Computed values

Task: estimate the r²SCAN+rVV10 result for Mg2Sc6N [Fm-3m, no. 225].
Answer: volume per atom 21.1 Å3/atom